Simulation summary

DFT (PBEsol) predicts that Nb2FePtSn2 (I-42d) (-3% biaxial strain in the (100) plane) has a volume of 18.0 Å³/atom.
DFT (PBEsol) predicts that Sn$_{3}$Si$_{7}$ (I$\bar{4}$m2) has a volume of 23.8 Å³/atom.
r²SCAN+D3(BJ) gives As$_{4}$Se$_{3}$ (R$\bar{3}$m) (at 3 GPa) a volume of 21.3 Å³/atom.
r2SCAN meta-GGA predicts that AlBN$_{2}$ (P$\bar{4}$m2) has a volume of 8.0 Å³/atom.